DFT results

Task: estimate the rev-vdW-DF2 result for an ordered monolayer of the aminosilane C14H16F17NSi (O-H* + R-SiMe2(NMe2) → O-SiMe2R* + HNMe2, R = 1H,1H,2H,2H-perfluorodecyl) on (0001) face of 4H-SiC fully covered with OH, one on each surface Si atom (3.05 molecules/nm², 1 per cell) (remark: this kind of calculation missed its lab check; on the hexagonally stacked one of this polytype's two terraces; the reference surface relaxed to a lower form).
Answer: height of the monolayer's topmost atom above that of the uncoated surface, excluding hydrogen atoms 14.1 Å